At the r²SCAN+rVV10 level, Al₃Ir₄CsSi [P4/nmm] shows a cell volume per atom of 17.6 A^3/atom.
According to DFT-r2SCAN, Rh₃Fe [Pm3̄m] has a cell volume per atom of 13.5 A^3/atom.
According to r²SCAN+rVV10, BiW₅Ta₁₁ [P4/nmm] has a cell volume per atom of 17.9 A^3/atom.
According to r²SCAN+rVV10, Ga2GeTe [P-4m2] has a cell volume per atom of 26.1 A^3/atom.
At the DFT-r2SCAN level, AcGaN2 [Pmmn] shows a cell volume per atom of 14.7 A^3/atom.
According to DFT-r2SCAN, Zr3TaMo4C8 [P63/mmc] has a cell volume per atom of 11.2 A^3/atom.
According to r²SCAN+rVV10, Be₄CdTe₅ [I4̄] has a cell volume per atom of 24.4 A^3/atom.
According to PBE0, NbTlO₄ [P2/c] has a cell volume per atom of 12.7 A^3/atom.